a-InGaZnO4 at a low density of 5.53 g/cm³, Zn atom (with a share of the trapped electrons; neighbours O at 2.01, 2.05 and 2.14 Å; nearest metal Ga at 2.42 Å; 3.24 Å from the defect) at interstitial H (charge -1; as a hydroxyl; nearest metals Zn at 2.4 Å, Zn at 2.6 Å, In at 2.8 Å, Zn at 3.2 Å and In at 3.3 Å) | HSE06 ΔSCF on r2SCAN geometries (remark: not checked against measurements; a learned potential made the glass; metals trap two of the electrons, and in HSE06 such forms are almost never as stable as charge +1; without the cell's charged background, about 0.2 eV higher per unit of positive charge) | Zn 2p core-level shift (CLS) from the mean Zn binding energy in the pristine film: -0.10 eV